Formula; Case; Theory; Remark; Mean initial-state O 1s binding-energy shift (relative to the same atoms without the defect) [eV]
a-InGaZnO (In:Ga:Zn = 1:3:2); "11 O atoms (those within 4 Å of the defect) at an O vacancy (charge +2; the missing O was bonded to 2 Ga and 1 Zn; nearest metals Ga at 2.0 Å, Zn at 2.2 Å, Ga at 2.2 Å, Ga at 2.9 Å and Ga at 2.9 Å)"; r2SCAN meta-GGA; "not checked against measurements; a learned potential made the glass; without the cell's charged background, about 0.2 eV higher per unit of positive charge"; 0.47